Calculated properties

According to HSE06 + transition-state theory with a kT/h prefactor, an O vacancy near the interface of SiO2 on the polar faces of 4H-SiC (5.2 Å into the amorphous SiO2 from interface 1, the Si face, (0001), of 4H-SiC against SiO2, total charge 0, reaction: Si-Si + HF → Si-F + H-Si) (remark: one path at one site in one model; not checked against measurements) has a log10(k_forward [s⁻¹]), ZPE included, at 125 °C of -4.9, a log10(k_forward [s⁻¹]), ZPE included, at 400 °C of 2.6, a log10 of the reverse-reaction rate per second with zero-point vibrational energy correction, 125 °C of -34.5 and a log10 of the reverse-reaction rate per second with zero-point vibrational energy correction, 400 °C of -14.9.